Simulation summary

r2SCAN run on Hf2Ta4V7 intermetallic [R-3m, #166] finished: volume = 16 Å³ per atom
PBEsol run on Zn3HfTi2N6 [P3m1] finished: volume = 11 Å³ per atom
r2SCAN run on Pr22ThOs7Tl4 intermetallic [P63mc, #186] finished: volume = 29 Å³ per atom
HSE06 run on Be2Ga4Sn2SiO14 [P31, #144] finished: volume = 10 Å³ per atom